Computed values

In2GaAlSb4 (P-4m2), +2.4% biaxial strain in the (001) plane / PBEsol / atomic volume 32.4 A^3/atom
tetragonal ZnSc2SiO6 (I4/m, #87) / rigid-ion Morse (force field) (remark: doubtful: it relaxed to a cell whose proportions differ from the given one's by over 8%) / atomic volume 10.4 A^3/atom
orthorhombic HfTi3C2N2 (Pmm2, #25) / GFN1-xTB (tight binding) / atomic volume 9.9 A^3/atom
Mn2FeNi3 (Cmmm) / MEAM (force field) (remark: doubtful: it relaxed to a cell whose proportions differ from the given one's by over 8%) / atomic volume 11.6 A^3/atom